Relaxed structures from a DFT study of interstitial O near the interface of amorphous HfO2 on amorphous In2O3

They can include metastable forms and reference structures, such as a clean host or a free molecule. Learned potentials proposed many of the starting structures, and made any amorphous part.

A periodic cell (Hf40In52O159, charge +2, net moment 2 μB), relaxed in r2SCAN:
251
Lattice="11 0 0 0 11 0 0 0 26.2338" pbc="T T T"
Hf 5.411 5.405 0.073
O 9.476 7.102 0.147
O 10.914 9.632 0.101
Hf 7.679 8.111 0.209
O 5.814 9.407 0.25
O 1.525 1.113 0.322
In 9.42 0.091 0.516
O 10.815 4.67 0.685
O 3.821 6.404 0.694
O 7.459 1.143 0.848
O 2.638 3.809 0.904
In 1.655 5.819 0.873
O 2.827 9.948 1.047
In 0.694 2.853 1.155
In 4.12 8.364 1.27
In 5.66 0.252 1.384
O 9.933 1.811 1.6
O 8.641 9.422 1.603
O 3.997 1.503 1.679
O 5.803 4.457 1.744
In 8.05 2.937 1.911
O 6.732 7.284 1.851
In 10.779 8.627 2.059
O 1.532 7.534 2.184
In 2.26 0.341 2.469
In 3.968 3.545 2.547
O 8.284 4.683 3.01
O 1.242 5.07 3.027
O 1.274 2.091 3.073
O 5.814 2.448 3.19
O 0.359 10.34 3.232
O 5.993 10.285 3.23
O 4.176 8.059 3.321
In 7.483 8.728 3.28
In 6.452 5.736 3.408
In 10.17 5.437 3.479
O 9.667 7.535 3.502
In 10.366 1.304 3.713
O 8.337 1.814 3.744
O 4.311 5.307 3.864
In 2.529 6.744 3.899
O 5.922 2.445 4.512
O 3.413 2.858 4.503
O 10.392 3.421 4.462
O 2.859 10.83 4.468
In 6.972 0.524 4.654
In 1.476 3.66 4.68
O 6.989 7.289 4.732
In 4.372 9.315 4.966
O 8.286 9.857 4.954
In 1.075 9.947 5.396
In 8.55 3.508 5.542
O 2.408 8.273 5.462
In 4.702 4.116 5.637
O 6.747 4.699 5.559
O 1.681 5.64 5.626
O 9.595 5.659 5.608
In 9.065 7.696 5.623
O 10.735 0.669 5.693
O 5.271 0.119 5.931
In 3.329 1.222 6.005
O 7.836 1.607 6.375
O 10.534 8.981 6.528
O 1.829 2.785 6.621
In 9.071 10.702 6.736
In 6.296 6.525 6.839
O 4.87 8.271 6.756
In 0.004 5.182 7.093
O 4.455 5.526 7.136
In 2.886 6.936 7.128
O 4.503 2.61 7.196
O 2.025 0.025 7.29
O 7.828 7.88 7.302
O 9.879 3.32 7.378
In 6.165 1.358 7.629
In 0.366 1.65 7.564
O 1.828 5.149 8.21
O 7.487 10.672 8.234
O 10.277 0.07 8.445
In 5.89 9.277 8.356
In 3.007 3.506 8.472
O 10.356 6.679 8.462
O 7.521 5.111 8.555
In 0.217 8.943 8.62
O 4.695 0.065 8.744
O 1.925 7.792 8.723
In 8.35 7.048 9.178
O 6.034 7.376 9.182
In 8.809 3.511 9.281
In 2.628 0.165 9.413
O 1.601 2.083 9.376
O 6.679 2.385 9.412
O 9.484 8.852 9.814
O 10.594 4.338 9.925
In 0.953 6.018 9.857
In 6.084 4.538 9.986
In 8.764 10.842 10.007
O 4.113 4.059 10.122
O 1.294 9.916 10.365
In 5.595 0.838 10.581
O 9.383 1.815 10.598
O 6.363 9.846 10.693
In 0.411 2.847 11.101
O 3.631 0.834 11.196
O 7.841 4.22 11.221
In 5.626 7.84 11.216
O 7.912 7.215 11.28
O 3.518 7.323 11.311
O 0.425 7.145 11.51
O 1.693 4.725 11.568
O 5.728 5.751 11.744
In 1.966 8.601 11.827
In 3.679 5.292 11.944
In 9.624 8.246 11.887
O 8.808 10.261 12.096
O 6.631 1.198 12.31
In 8.246 2.544 12.345
O 1.123 1.761 12.81
In 3.211 1.973 12.833
O 10.188 3.67 12.827
In 7.672 5.707 12.761
In 0.225 5.502 12.984
In 6.898 10.28 13.09
O 4.334 3.624 13.156
O 5.711 8.614 13.215
O 0.08 9.03 13.338
O 9.478 6.701 13.49
O 2.978 9.008 13.594
In 10.02 10.738 13.748
O 9.207 1.598 13.98
O 7.124 3.433 14.103
O 3.992 6.042 14.241
O 1.323 4.192 14.377
O 3.674 0.904 14.538
Hf 0.097 2.642 14.522
O 6.737 5.938 14.608
O 0.862 6.646 14.734
Hf 4.424 8.07 14.746
O 8.655 9.252 14.669
Hf 5.324 4.286 14.801
In 2.158 10.435 14.801
O 6.825 0.317 15.072
O 0.424 0.501 15.143
Hf 10.296 7.886 15.143
Hf 7.873 2.209 15.579
O 9.598 3.585 15.64
Hf 2.395 5.509 15.57
O 1.059 8.793 15.794
O 3.498 3.816 15.923
O 6.076 8.369 15.868
O 3.735 9.741 16.114
Hf 4.852 0.606 16.188
O 5.829 2.583 16.226
O 9.183 6.479 16.295
Hf 7.064 6.779 16.447
O 3.254 7.221 16.375
O 9.077 0.776 16.518
Hf 7.979 10.049 16.468
O 0.839 2.423 16.565
O 5.601 5.325 16.714
O 10.009 9.313 16.847
Hf 9.331 4.67 17.289
Hf 0.029 0.766 17.386
O 1.678 5.059 17.399
O 6.191 10.684 17.43
O 7.958 3.181 17.468
Hf 2.274 8.517 17.514
O 3.568 1.153 17.596
Hf 2.489 3.109 17.63
O 7.782 8.337 17.743
O 1.453 10.386 17.851
Hf 6.167 3.951 18
O 7.578 5.575 18.236
O 0.625 7.498 18.194
O 4.329 3.391 18.541
O 10.546 4.421 18.797
Hf 9.847 8.588 18.79
O 8.424 10.358 18.767
O 1.419 1.647 18.938
O 10.005 1.542 19.014
Hf 6.505 9.658 19.109
O 3.132 9.038 19.29
Hf 2.869 0.158 19.376
Hf 1.146 5.803 19.399
O 5.771 7.828 19.421
O 2.058 3.864 19.635
O 3.087 6.279 19.575
O 4.933 10.778 19.817
O 9.04 7.124 19.865
Hf 0.166 2.901 20.134
O 6.057 4.449 20.071
Hf 7.097 6.382 20.193
O 10.421 9.837 20.241
Hf 8.88 0.561 20.402
O 7.147 1.756 20.527
Hf 4.01 3.621 20.5
Hf 3.984 7.614 20.598
O 0.491 7.364 20.724
O 3.539 1.664 20.801
O 7.141 10.198 21.026
O 0.216 4.874 21.208
O 1.828 10.71 21.188
O 9.503 2.461 21.327
O 8.351 5.115 21.286
Hf 5.577 0.727 21.513
O 5.445 6.599 21.58
Hf 7.38 3.444 21.757
Hf 9.829 6.505 21.84
Hf 0.787 9.056 21.75
O 3.119 4.69 21.933
O 7.764 7.594 21.931
O 0.971 2.431 22.015
O 5.301 2.794 22.099
O 2.743 7.97 22.137
O 9.272 0.097 22.354
O 4.209 10.745 22.59
O 9.966 8.508 22.652
Hf 2.411 1.012 22.764
Hf 8.003 9.53 22.881
Hf 1.231 4.391 23.046
O 6.411 4.69 23.195
Hf 10.12 1.764 23.291
O 0.464 6.383 23.318
O 6.675 0.275 23.425
O 8.111 2.696 23.427
Hf 6.59 6.688 23.389
Hf 4.359 4.34 23.541
O 6.195 8.72 23.691
O 0.735 0.568 23.836
O 2.894 2.783 23.777
O 8.967 6.299 23.834
O 1.131 8.988 23.86
O 10.685 3.617 24.122
Hf 2.597 7.255 24.102
O 4.633 6.312 24.176
O 2.489 5.195 24.419
Hf 4.998 10.235 24.442
O 3.163 0.354 24.644
Hf 10.439 7.864 24.691
O 8.612 9.099 24.839
O 9.103 1.064 24.982
O 3.498 8.836 25.033
Hf 7.245 1.886 25.05
O 4.959 3.68 25.385
In 9.386 4.894 25.385
O 5.406 0.987 25.532
O 6.865 6.511 25.494
Hf 1.745 10.203 25.502
O 1.219 7.286 25.66
In 3.423 2.134 25.858
O 7.872 3.621 26.07

A periodic cell (Hf40In52O159), relaxed in r2SCAN:
251
Lattice="11 0 0 0 11 0 0 0 26.2338" pbc="T T T"
Hf 5.393 5.457 0.082
O 10.905 9.631 0.088
O 9.477 7.136 0.176
Hf 7.688 8.141 0.214
O 5.814 9.459 0.237
O 1.476 1.095 0.337
In 9.485 0.146 0.546
O 10.862 4.681 0.613
O 3.804 6.473 0.665
O 7.503 1.1 0.813
In 1.676 5.825 0.867
O 2.682 3.807 0.953
O 2.804 9.883 1.051
In 0.721 2.884 1.202
In 4.212 8.392 1.321
In 5.678 0.31 1.409
O 3.939 1.449 1.631
O 9.931 1.888 1.608
O 8.644 9.454 1.597
O 5.803 4.571 1.764
O 6.675 7.346 1.838
In 7.956 2.917 1.979
In 10.745 8.598 2.04
O 1.48 7.494 2.214
In 2.246 0.297 2.462
In 4.12 3.434 2.558
O 5.979 2.3 2.972
O 1.2 5.023 3.002
O 1.291 2.061 3.094
O 8.252 4.646 3.154
O 0.341 10.319 3.21
O 5.934 10.275 3.221
O 4.156 8.025 3.349
In 7.481 8.797 3.28
In 10.167 5.45 3.538
In 6.419 5.793 3.453
O 9.63 7.543 3.507
In 10.395 1.302 3.72
O 8.404 1.723 3.745
O 4.288 5.277 3.877
In 2.516 6.706 3.895
O 6.181 2.752 4.381
O 3.464 2.791 4.484
O 10.405 3.429 4.512
O 2.839 10.783 4.467
In 6.84 0.654 4.606
In 1.519 3.639 4.654
O 6.949 7.372 4.713
In 4.374 9.278 4.993
O 8.192 9.925 4.967
In 8.444 3.514 5.409
In 1.052 9.912 5.382
O 2.385 8.241 5.466
In 4.777 4.051 5.601
O 1.62 5.622 5.599
O 9.538 5.688 5.614
In 8.965 7.715 5.638
O 10.762 0.659 5.691
O 6.739 4.833 5.703
O 5.238 0.109 5.923
In 3.32 1.191 5.999
O 7.786 1.653 6.367
O 10.484 8.982 6.507
O 1.853 2.767 6.594
In 9.041 10.767 6.685
O 4.827 8.233 6.799
In 6.208 6.473 7.008
In 10.941 5.145 7.058
O 4.339 5.428 7.146
In 2.822 6.894 7.118
O 4.513 2.583 7.188
O 2.012 0.007 7.303
O 7.759 7.879 7.343
O 9.867 3.287 7.387
In 0.372 1.66 7.555
In 6.155 1.346 7.653
O 1.747 5.122 8.193
O 7.487 10.681 8.212
O 10.26 0.073 8.42
In 3.041 3.563 8.412
O 10.324 6.651 8.439
In 5.909 9.25 8.371
O 7.502 5.082 8.61
In 0.21 8.973 8.587
O 1.879 7.769 8.717
O 4.689 0.056 8.753
In 8.359 7.021 9.184
O 5.987 7.301 9.173
In 8.797 3.475 9.271
In 2.629 0.202 9.414
O 1.609 2.116 9.357
O 6.664 2.347 9.46
In 0.903 6.005 9.844
O 9.501 8.835 9.808
O 10.54 4.347 9.973
In 6.085 4.488 10.05
In 8.758 10.82 9.986
O 4.096 4.078 10.112
O 1.307 9.923 10.349
In 5.592 0.763 10.616
O 9.38 1.792 10.598
O 6.371 9.774 10.579
In 0.405 2.843 11.091
O 3.625 0.845 11.218
In 5.644 7.81 11.215
O 7.844 4.193 11.256
O 7.914 7.201 11.267
O 3.538 7.303 11.278
O 0.451 7.139 11.514
O 1.683 4.712 11.563
O 5.734 5.73 11.781
In 2.001 8.592 11.784
In 3.67 5.282 11.946
In 9.644 8.226 11.886
O 8.84 10.236 12.075
O 6.677 1.099 12.316
In 8.243 2.51 12.353
O 1.069 1.687 12.775
O 10.193 3.657 12.846
In 7.699 5.705 12.773
In 3.155 1.989 12.855
In 0.225 5.483 13.002
O 4.348 3.6 13.145
O 5.754 8.605 13.198
In 6.996 10.232 13.202
O 0.129 9.029 13.336
O 9.487 6.73 13.476
O 3.046 9.007 13.538
In 10.096 10.768 13.684
O 9.198 1.58 13.989
O 7.122 3.411 14.102
O 3.989 6.034 14.214
O 1.432 4.083 14.323
Hf 0.115 2.64 14.532
O 3.637 0.913 14.552
O 6.744 5.925 14.61
Hf 4.445 8.07 14.743
O 8.699 9.321 14.659
Hf 5.331 4.281 14.794
O 0.79 6.506 14.783
In 2.156 10.393 14.764
O 6.822 0.33 15.101
O 0.44 0.529 15.14
Hf 10.421 7.955 15.172
Hf 7.883 2.207 15.591
O 9.617 3.598 15.632
Hf 2.399 5.498 15.553
O 6.14 8.388 15.822
O 1.141 8.854 15.765
O 3.525 3.815 15.935
O 3.788 9.734 16.077
Hf 4.848 0.599 16.183
O 5.843 2.586 16.238
O 9.188 6.51 16.302
Hf 7.092 6.786 16.446
O 3.3 7.192 16.365
O 9.074 0.789 16.545
Hf 7.992 10.043 16.488
O 0.839 2.434 16.584
O 5.622 5.33 16.711
O 9.96 9.326 16.888
Hf 9.349 4.696 17.273
Hf 0.035 0.762 17.386
O 1.696 5.056 17.396
Hf 2.224 8.527 17.409
O 6.183 10.686 17.445
O 7.976 3.205 17.463
O 3.57 1.144 17.599
Hf 2.5 3.107 17.633
O 7.75 8.337 17.779
O 1.439 10.4 17.914
Hf 6.177 3.959 17.996
O 7.588 5.582 18.243
O 0.609 7.482 18.156
O 4.342 3.388 18.547
O 10.553 4.433 18.79
Hf 9.844 8.595 18.795
O 8.409 10.367 18.787
O 1.426 1.661 18.947
O 10.012 1.542 19.019
Hf 6.497 9.657 19.115
O 3.113 9.02 19.251
Hf 2.855 0.138 19.37
Hf 1.154 5.81 19.382
O 5.761 7.826 19.422
O 2.062 3.87 19.635
O 3.1 6.24 19.604
O 4.916 10.759 19.84
O 9.034 7.129 19.878
Hf 0.172 2.909 20.127
O 6.06 4.461 20.075
Hf 7.092 6.389 20.194
O 10.416 9.848 20.25
Hf 8.879 0.57 20.404
O 7.144 1.769 20.535
Hf 4.011 3.637 20.501
Hf 3.967 7.631 20.57
O 0.487 7.378 20.698
O 3.552 1.676 20.803
O 7.129 10.209 21.036
O 0.22 4.887 21.201
O 1.836 10.713 21.194
O 9.507 2.47 21.326
O 8.351 5.123 21.295
Hf 5.57 0.739 21.512
O 5.438 6.618 21.579
Hf 0.789 9.061 21.746
Hf 7.381 3.455 21.771
Hf 9.835 6.511 21.837
O 3.118 4.691 21.946
O 7.763 7.6 21.942
O 0.984 2.442 22.005
O 5.304 2.812 22.111
O 2.736 7.985 22.124
O 9.271 0.105 22.354
O 9.967 8.509 22.646
O 4.209 10.78 22.61
Hf 2.419 1.024 22.766
Hf 8 9.541 22.88
Hf 1.24 4.406 23.04
O 6.413 4.711 23.204
Hf 10.135 1.768 23.284
O 0.487 6.401 23.3
O 6.687 0.291 23.436
O 8.125 2.72 23.44
Hf 6.565 6.716 23.387
Hf 4.364 4.351 23.552
O 6.182 8.748 23.681
O 0.743 0.575 23.82
O 2.893 2.795 23.784
O 9 6.299 23.851
O 1.123 8.998 23.855
O 10.69 3.623 24.096
Hf 2.594 7.272 24.096
O 4.62 6.337 24.159
O 2.486 5.207 24.43
Hf 5.003 10.266 24.465
O 3.159 0.374 24.67
Hf 10.437 7.866 24.693
O 8.604 9.089 24.823
O 9.142 1.063 24.975
O 3.501 8.864 24.99
Hf 7.276 1.873 25.06
O 4.934 3.73 25.409
In 9.384 4.861 25.377
O 5.413 1.04 25.531
O 6.858 6.546 25.488
Hf 1.752 10.191 25.511
O 1.22 7.308 25.658
In 3.399 2.155 25.863
O 7.868 3.611 26.103

A periodic cell (Hf40In52O159), relaxed in r2SCAN:
251
Lattice="11 0 0 0 11 0 0 0 26.2338" pbc="T T T"
O 10.901 9.499 0.008
Hf 5.394 5.524 0.152
O 9.516 7.173 0.22
Hf 7.721 8.212 0.167
O 5.854 9.51 0.199
O 0.008 4.582 0.356
O 1.121 0.841 0.521
In 9.845 0.24 0.555
O 3.786 6.554 0.573
O 7.751 0.862 0.69
In 1.735 5.764 0.683
O 2.741 3.716 0.963
O 2.812 9.696 1.109
In 0.797 2.911 1.335
In 5.757 0.364 1.352
In 4.369 8.364 1.472
O 3.805 1.297 1.581
O 6.485 7.446 1.74
O 8.644 9.359 1.657
O 9.948 1.988 1.781
In 7.975 2.869 1.938
O 5.565 4.685 1.944
In 10.627 8.406 1.934
O 1.384 7.34 2.129
In 2.155 0.167 2.441
O 6.135 2.058 2.561
In 4.258 3.103 2.649
O 8.392 4.833 2.597
O 1.012 4.831 2.857
O 0.177 10.278 3.096
O 1.396 1.986 3.228
In 6.689 5.888 3.229
O 5.606 10.167 3.175
In 7.384 8.996 3.297
O 4.123 7.588 3.425
In 10.127 5.372 3.562
O 9.851 7.494 3.715
In 10.315 1.361 3.789
In 2.289 6.531 3.805
O 8.295 2.004 3.952
O 3.459 4.501 4.094
In 6.448 0.909 4.493
O 2.658 10.62 4.513
In 1.539 3.619 4.6
O 7.033 7.402 4.567
O 4.518 1.992 4.68
O 10.44 3.388 4.661
O 6.434 4.344 4.763
O 7.915 10.289 4.833
In 4.182 9.074 4.894
In 0.739 9.698 5.105
O 2.147 8.123 5.33
O 1.294 5.606 5.544
In 8.5 3.358 5.62
O 9.236 5.469 5.579
O 10.673 0.578 5.686
In 8.882 7.539 5.679
In 4.582 3.795 5.763
In 3.277 0.891 6.136
O 5.088 10.648 6.18
O 6.698 4.582 6.253
O 7.41 1.674 6.362
O 1.937 2.612 6.413
O 10.252 8.994 6.471
In 8.841 10.773 6.623
O 4.545 7.93 6.695
In 10.77 5.054 6.983
In 2.58 6.817 7.01
O 4.111 5.264 7.176
O 7.522 7.827 7.232
In 5.94 6.37 7.344
O 4.352 2.419 7.429
In 0.369 1.618 7.507
O 9.766 3.192 7.471
O 1.885 10.947 7.579
In 6.073 1.359 7.896
In 5.652 9.344 7.93
O 1.568 5.065 8.138
O 7.365 10.635 8.207
O 10.074 6.516 8.29
O 10.081 0.173 8.37
In 2.974 3.63 8.515
In 0.284 9.319 8.536
O 1.642 7.765 8.585
O 7.298 5.177 8.738
O 4.67 0.009 9.016
In 8.269 7.196 9.121
O 5.864 7.651 9.158
O 1.517 2.203 9.341
In 8.723 3.551 9.372
In 2.627 0.358 9.618
O 6.641 2.374 9.639
In 0.701 6.107 9.712
O 9.549 8.881 9.718
In 8.614 10.825 10.003
O 4.036 4.246 10.145
O 10.44 4.438 10.063
In 6.035 4.431 10.269
O 1.303 10.003 10.432
O 9.342 1.839 10.631
In 5.546 0.819 10.897
O 6.607 9.993 10.927
In 0.362 2.902 11.093
O 7.904 7.332 11.207
In 5.645 8.005 11.215
O 3.541 7.433 11.25
O 3.567 1.159 11.354
O 7.841 4.269 11.357
O 1.676 4.731 11.547
O 0.453 7.165 11.457
O 5.722 5.9 11.767
In 9.682 8.287 11.829
In 1.98 8.625 11.854
In 3.643 5.426 11.973
O 9.022 10.309 12.057
In 8.291 2.583 12.448
O 6.727 1.208 12.511
O 0.947 1.591 12.731
In 7.667 5.883 12.759
O 10.238 3.68 12.893
In 0.215 5.514 12.933
In 3.021 2.261 13.072
O 4.471 3.699 13.099
O 5.832 8.645 13.24
In 7.174 10.254 13.211
In 10.497 0.005 13.313
O 0.205 9.058 13.291
O 9.503 6.798 13.411
O 3.119 9.072 13.547
O 9.273 1.565 14.025
O 7.207 3.487 14.188
O 1.626 3.903 14.22
O 3.973 6.083 14.167
O 3.65 1.005 14.602
Hf 0.123 2.657 14.609
O 6.718 6.018 14.591
O 0.779 6.418 14.738
Hf 4.514 8.093 14.738
O 8.732 9.277 14.666
Hf 5.402 4.318 14.802
In 2.243 10.42 14.831
O 6.895 0.348 15.138
O 0.506 0.543 15.133
Hf 10.438 8.024 15.126
Hf 2.431 5.501 15.523
Hf 7.938 2.204 15.621
O 9.688 3.642 15.656
O 1.206 8.809 15.722
O 3.599 3.849 15.922
O 6.159 8.413 15.877
O 3.859 9.746 16.086
Hf 4.927 0.622 16.189
O 5.902 2.595 16.262
O 9.238 6.539 16.271
O 3.343 7.169 16.349
Hf 7.149 6.827 16.451
Hf 8.079 10.065 16.468
O 9.14 0.82 16.581
O 0.892 2.445 16.603
O 5.699 5.35 16.71
O 10.05 9.364 16.88
Hf 9.4 4.744 17.291
Hf 0.095 0.749 17.384
O 1.745 5.053 17.369
Hf 2.273 8.509 17.397
O 8.046 3.229 17.475
O 6.252 10.712 17.466
O 3.66 1.163 17.617
Hf 2.574 3.112 17.634
O 7.838 8.359 17.765
O 1.533 10.404 17.86
Hf 6.246 3.981 18
O 0.662 7.479 18.147
O 7.652 5.611 18.246
O 4.405 3.429 18.54
O 10.616 4.447 18.787
Hf 9.906 8.605 18.786
O 8.481 10.368 18.794
O 1.5 1.654 18.943
O 10.087 1.541 19.012
Hf 6.569 9.654 19.102
O 3.16 9.01 19.228
Hf 2.924 0.132 19.363
Hf 1.219 5.815 19.376
O 5.835 7.815 19.394
O 2.132 3.874 19.621
O 3.167 6.239 19.588
O 9.087 7.153 19.884
O 4.963 10.706 19.879
Hf 0.244 2.91 20.111
O 6.13 4.465 20.078
Hf 7.151 6.391 20.215
O 10.509 9.861 20.223
Hf 8.938 0.585 20.392
O 7.197 1.773 20.543
Hf 4.085 3.647 20.501
Hf 4.04 7.635 20.542
O 0.547 7.381 20.685
O 3.661 1.68 20.768
O 7.184 10.214 21.028
O 0.299 4.894 21.18
O 1.933 10.722 21.196
O 9.578 2.475 21.295
O 8.431 5.118 21.288
Hf 5.623 0.748 21.508
O 5.499 6.63 21.575
Hf 0.858 9.074 21.726
Hf 7.453 3.457 21.786
Hf 9.903 6.513 21.829
O 1.083 2.445 21.977
O 3.199 4.707 21.954
O 7.817 7.59 21.952
O 5.373 2.828 22.118
O 2.804 7.999 22.087
O 9.336 0.099 22.326
O 10.025 8.508 22.628
O 4.26 10.878 22.69
Hf 2.478 1.035 22.8
Hf 8.055 9.54 22.848
Hf 1.308 4.425 23.019
Hf 10.238 1.765 23.238
O 6.494 4.726 23.204
O 0.556 6.404 23.274
O 8.207 2.689 23.429
Hf 6.619 6.732 23.412
O 6.778 0.273 23.459
Hf 4.45 4.365 23.56
O 6.213 8.764 23.669
O 0.82 0.564 23.791
O 2.986 2.8 23.79
O 1.178 9 23.818
O 9.064 6.296 23.867
O 10.723 3.64 23.977
O 4.677 6.354 24.142
Hf 2.665 7.285 24.054
O 2.533 5.22 24.446
Hf 5.058 10.278 24.503
Hf 10.483 7.865 24.677
O 3.16 0.404 24.829
O 8.625 9.062 24.78
O 3.558 8.894 24.91
O 9.37 1.079 24.954
Hf 7.445 1.745 25.049
In 9.395 4.776 25.316
O 5.496 1.118 25.533
O 4.958 3.833 25.457
O 6.904 6.548 25.515
O 1.293 7.364 25.608
Hf 1.811 10.072 25.551
In 3.53 2.217 25.854
O 7.885 3.529 26.073

A periodic cell (Hf40In52O159, charge -2), relaxed in r2SCAN:
251
Lattice="11 0 0 0 11 0 0 0 26.2338" pbc="T T T"
Hf 5.387 5.608 0.113
O 5.896 9.484 0.128
O 9.53 7.137 0.168
Hf 7.699 8.183 0.152
O 0.039 4.585 0.296
O 1.105 0.866 0.534
In 9.9 0.284 0.612
In 1.754 5.763 0.646
O 3.768 6.612 0.551
O 7.792 0.77 0.669
O 2.721 3.743 0.94
O 2.822 9.734 1.094
In 5.751 0.327 1.309
In 0.79 2.958 1.369
O 3.816 1.349 1.605
O 6.377 7.308 1.603
In 4.362 8.392 1.55
O 8.613 9.221 1.68
O 9.923 2.047 1.843
O 5.616 4.587 1.775
In 10.63 8.377 1.932
In 7.951 2.953 1.989
O 1.403 7.333 2.08
In 2.138 0.201 2.446
O 8.466 4.942 2.463
O 6.2 1.929 2.552
In 4.393 3.122 2.714
O 0.977 4.809 2.843
O 5.465 9.998 2.993
O 0.154 10.266 3.003
In 6.657 5.824 3.186
O 1.344 1.999 3.259
In 7.314 9.033 3.281
O 4.097 7.535 3.465
In 10.111 5.37 3.616
In 2.255 6.519 3.778
O 10.038 7.513 3.83
In 10.279 1.575 3.909
O 8.294 2.193 4.034
O 3.478 4.509 4.091
O 6.354 4.186 4.373
In 6.433 0.982 4.513
O 7.099 7.401 4.45
O 2.586 10.634 4.51
In 1.616 3.637 4.606
O 4.508 1.991 4.686
O 7.839 10.379 4.759
O 10.504 3.525 4.879
In 4.086 9.041 4.921
In 0.622 9.668 5.003
O 2.077 8.149 5.299
O 1.27 5.643 5.503
O 9.049 5.488 5.559
O 10.633 0.579 5.681
In 8.022 3.596 5.672
In 4.795 3.86 5.75
In 8.843 7.555 5.697
In 3.24 0.909 6.125
O 5.024 10.591 6.119
O 7.37 1.625 6.379
O 1.876 2.606 6.423
O 10.159 9.056 6.462
In 8.774 10.845 6.601
O 4.505 7.872 6.71
In 10.701 4.929 6.805
O 6.467 4.237 6.994
In 2.525 6.811 6.954
O 3.959 5.253 7.144
O 7.414 7.805 7.197
O 4.259 2.349 7.433
In 0.305 1.68 7.514
In 5.893 6.226 7.503
O 9.713 3.215 7.609
O 1.829 10.978 7.614
In 5.623 9.341 7.865
In 6.058 1.475 7.961
O 1.424 5.042 8.11
O 9.923 6.407 8.149
O 7.335 10.647 8.219
O 10.033 0.222 8.372
In 2.949 3.695 8.437
O 1.559 7.814 8.484
In 0.325 9.467 8.473
O 4.669 10.996 9.034
O 7.411 5.34 9.073
In 8.23 7.317 9.104
O 5.846 7.691 9.166
O 1.49 2.246 9.347
In 8.852 3.796 9.476
In 0.522 6.259 9.513
In 2.648 0.427 9.607
O 9.62 8.877 9.685
O 6.565 2.336 9.776
O 4.047 4.384 10.049
In 8.608 10.867 9.99
In 6.049 4.365 10.344
O 10.52 4.63 10.404
O 1.343 10.026 10.414
O 9.374 1.928 10.632
In 5.513 0.803 10.952
O 6.619 10.002 10.956
In 0.389 2.842 11.123
O 3.563 7.433 11.249
O 7.927 7.432 11.237
In 5.659 8.017 11.214
O 3.542 1.217 11.375
O 0.561 7.101 11.412
O 7.854 4.255 11.472
O 5.75 5.922 11.78
In 9.763 8.286 11.787
In 2.014 8.64 11.822
O 1.871 4.351 11.864
In 3.68 5.434 11.946
O 9.069 10.319 12.014
O 6.749 1.18 12.544
In 8.312 2.552 12.488
In 7.692 5.943 12.74
O 0.928 1.525 12.79
In 0.232 5.447 12.821
O 10.264 3.624 12.978
In 2.963 2.404 13.057
O 4.564 3.699 13.09
In 7.212 10.229 13.191
O 5.848 8.633 13.25
O 0.237 9.032 13.255
O 9.562 6.789 13.37
In 10.486 10.964 13.362
O 3.142 9.087 13.527
O 9.254 1.508 14.067
O 7.224 3.44 14.246
O 3.992 6.081 14.165
O 1.645 3.813 14.393
O 3.644 1.061 14.591
O 6.769 5.993 14.59
O 8.776 9.273 14.638
Hf 0.12 2.608 14.654
O 0.821 6.383 14.653
Hf 4.52 8.09 14.73
Hf 5.439 4.304 14.798
In 2.266 10.45 14.794
O 6.897 0.31 15.149
Hf 10.479 7.971 15.088
O 0.502 0.499 15.187
Hf 2.448 5.48 15.509
Hf 7.939 2.166 15.66
O 9.681 3.588 15.701
O 1.23 8.793 15.684
O 3.655 3.857 15.948
O 6.178 8.39 15.868
O 3.867 9.746 16.06
Hf 4.929 0.621 16.164
O 5.912 2.562 16.299
O 9.265 6.508 16.254
Hf 7.171 6.806 16.443
O 3.363 7.16 16.35
Hf 8.089 10.028 16.458
O 9.143 0.776 16.61
O 0.882 2.407 16.664
O 5.725 5.345 16.713
O 10.063 9.321 16.867
Hf 9.405 4.719 17.303
Hf 0.097 0.712 17.41
O 1.751 5.036 17.355
Hf 2.285 8.503 17.372
O 8.05 3.201 17.52
O 6.253 10.691 17.463
O 3.661 1.142 17.611
Hf 2.587 3.096 17.625
O 7.854 8.338 17.759
O 1.542 10.38 17.869
Hf 6.25 3.964 18.002
O 0.684 7.46 18.121
O 7.669 5.598 18.241
O 4.415 3.4 18.546
O 10.629 4.438 18.789
Hf 9.931 8.589 18.778
O 8.499 10.345 18.796
O 10.091 1.54 19.021
O 1.514 1.625 18.977
Hf 6.582 9.647 19.096
O 3.181 8.996 19.207
Hf 2.938 0.119 19.366
Hf 1.236 5.804 19.359
O 5.848 7.807 19.379
O 2.143 3.862 19.604
O 3.183 6.226 19.57
O 9.107 7.135 19.863
O 4.976 10.688 19.89
Hf 0.26 2.899 20.113
O 6.139 4.458 20.07
Hf 7.167 6.381 20.198
O 10.534 9.862 20.204
Hf 8.946 0.581 20.394
O 7.208 1.77 20.537
Hf 4.097 3.634 20.502
Hf 4.051 7.625 20.524
O 0.561 7.382 20.652
O 3.677 1.671 20.765
O 7.201 10.22 21.018
O 0.319 4.892 21.169
O 1.951 10.717 21.202
O 9.587 2.477 21.294
O 8.446 5.109 21.269
Hf 5.639 0.743 21.513
O 5.507 6.617 21.549
Hf 0.873 9.069 21.712
Hf 7.472 3.449 21.787
Hf 9.92 6.505 21.814
O 3.203 4.706 21.935
O 7.829 7.593 21.915
O 1.095 2.442 21.975
O 5.386 2.822 22.111
O 2.817 8 22.067
O 9.354 0.098 22.324
O 10.034 8.509 22.601
O 4.265 10.894 22.693
Hf 2.494 1.046 22.813
Hf 8.062 9.541 22.838
Hf 1.317 4.43 23.018
Hf 10.249 1.777 23.25
O 6.506 4.731 23.169
O 0.584 6.422 23.244
O 8.206 2.659 23.424
Hf 6.637 6.737 23.377
O 6.791 0.261 23.45
Hf 4.466 4.376 23.548
O 6.2 8.763 23.609
O 0.839 0.58 23.807
O 2.992 2.817 23.779
O 9.092 6.292 23.82
O 1.182 9.021 23.797
O 10.711 3.667 23.947
Hf 2.67 7.303 24.042
O 4.695 6.372 24.127
O 2.549 5.239 24.427
Hf 5.071 10.277 24.5
Hf 10.488 7.877 24.658
O 3.175 0.434 24.849
O 8.609 9.028 24.755
O 3.551 8.923 24.878
O 9.422 1.087 24.969
Hf 7.487 1.727 25.08
O 4.962 3.868 25.423
In 9.38 4.832 25.353
O 6.968 6.51 25.439
O 5.518 1.126 25.533
Hf 1.81 10.095 25.547
O 1.295 7.381 25.581
In 3.554 2.262 25.876
O 7.928 3.49 26.078
O 10.889 9.508 26.229
